DFT results

We ran r2SCAN on Li2PdAg2 [P4/mmm] and found that its phonon-limited resistivity at 300 K along the best direction in r2SCAN is 4.49 μΩ cm.